DFT results

formula; system; theory; remark; Ir 4f7/2 core-level binding energy relative to E_F (calibrated against one experimental peak) [eV]; Ir 4f7/2 core-level shift with respect to the substrate line [eV]; Ir 4f7/2 CLS in the initial-state approximation, relative to the substrate peak [eV]; final-state term of ΔE_B(Ir 4f7/2) relative to the substrate peak [eV]
pristine iridium (111) substrate; "surface Ir atom (bonded to H and 9 Ir; level with the adsorbate-free surface's top heavy atom; one of 2 alike) beside reacted SiH4 (split into SiH (on Ir) and 3 × H (on Ir)), areal coverage of 0.98 per square nanometer"; r²SCAN ΔSCF on r²SCAN+rVV10 geometries; "its lab check passed, but had no case like this; other products may be lower"; 60.35; -0.46; -0.46; 0.00